DFT-r2SCAN run on tetragonal ZnSc2Si2 (P4/mbm) finished: volume = 17.2 Å³/atom